DFT results

Within DFT-r2SCAN, MoRhSi (Pnma) (no spin) is found to have a density of 9.05 g/cm³, a cohesive energy of 5.81 eV/atom and a states at Fermi level of 0.65 per eV per atom.
Within r2SCAN+U, KYVO₄ (P4/nmm) is found to have a calculated least direct gap of 1.44 eV.
Within optB86b-vdW, AgAuI4 (P21/c) is found to have a magnetic moment of 0.00 μB per atom.
MnNbSbO6 (P312) was studied in r2SCAN+U, where its formation energy equals -2.22 eV per atom.
CsV2O5 (P4/n) was studied in r2SCAN+U, where its formation energy equals -2.43 eV per atom.
cesium tetrafluoroaurate (CsAuF₄) (P4/mbm) was studied in DFT-r2SCAN, where its formation energy equals -1.95 eV per atom.
Within DFT-r2SCAN, Li₄(N₃)Cl₃ (C2/m) is found to have a density of 2.00 g/cm³ and a cohesive energy of 3.75 eV/atom.
KNH2 (P21/m) (start: HSE06) was studied in derived from G0W0@HSE06, where its widening of HSE06's gap by G0W0 equals 1.87 eV.
Within r2SCAN+D4 with independent particles and HSE06's gap, ordered NbI₂.₅Br₁.₅ (P1) (gap: HSE06, wavelength: 589, thickness: 500) is found to have an electronic permittivity by independent particles of 7.12.
CsIrO₄ (Pnma) was studied in DFT-HSE06, where its calculated least direct gap equals 1.91 eV.
SrGaGe (P6₃mc) was studied in DFT-r2SCAN, where its magnetic moment equals 0.00 μB per atom.
Rb₂PdPb₅ (Cmcm) was studied in r2SCAN+rVV10, where its formation energy equals -0.23 eV per atom.
A15 niobium-germanium (Pm3̄n) was studied in DFT-PBE, where its formation energy equals -0.29 eV per atom.
Within DFT-r2SCAN, niobium dinitride (NbN₂) (I4/mcm) is found to have a magnetic moment of 0.00 μB per atom.
Within DFT-r2SCAN, EuY2O4 (Fd-3m) is found to have a volume of 16.5 Å³ per atom.
Within DFT-r2SCAN, AgCuF₅ (P1̄) is found to have a calculated least direct gap of 0.69 eV.
Within r2SCAN+rVV10, Ba₃PdSe₅ (P2₁/m) is found to have a volume of 30.9 Å³ per atom.
Within DFT-r2SCAN, Cs₂AgIrF₆ (Fm3̄m) is found to have a volume of 17.6 Å³ per atom.
Within DFT-r2SCAN, MgSn₄S₈ (F4̄3m) is found to have a magnetic moment of 0.00 μB per atom.
Within r2SCAN+U, CoMnO3(OH) (P21) is found to have a magnetic moment of 0.00 μB per atom.
LaY₃P₄ (Cmmm) was studied in r2SCAN+rVV10, where its formation energy equals -1.85 eV per atom.
CsSc5S8 (C2/m) was studied in DFT-r2SCAN, where its volume equals 23.1 Å³ per atom.
Within r2SCAN+rVV10, Cs₃CoBr₅ (I4/mcm) is found to have a calculated band gap of 2.02 eV.
Within DFT-r2SCAN, EuGaO₂Cl (C2/m) is found to have a formation energy of -2.51 eV per atom.